Task: estimate the r²SCAN on r²SCAN+rVV10 geometries result for a Hf atom (bonded to 4 N, and to O and F of the surface) of intact adsorbed Hf(NMe2)4 on monoclinic HfO2(001) after fluorination, with 7.6 F atoms/nm² in bridge sites (surface coverage 0.95 nm⁻²) (remark: one of several forms of this termination; the surface is metastable, as it has a lower form).
Answer: ground-state q_Bader(Hf) 2.46 e, Q_Bader of Hf (final state, incl. core-hole charge) 2.49 e and Bader electrons gained by the adsorbate upon core-hole creation (overestimates the charge transfer) 0.24